Calculated properties

With rev-vdW-DF2, we obtain for CH3OH/Ru(10-15) precovered with tmm at a density of 2.2 nm⁻² (1.35 nm² cell, tmm: trimethylenemethane) (remark: the layer rearranges into a lower form than its reference; the layer has a lower arrangement that the search missed; the search may have missed a lower arrangement of the layer) a d_min(O–Ru), adsorbate O to surface Ru of 2.29 Å, a maximum C-H bond length within the adsorbate of 1.11 Å, a C-O bond length of the adsorbed species of 1.44 Å and an O-H bond length of the adsorbed species of 1.00 Å.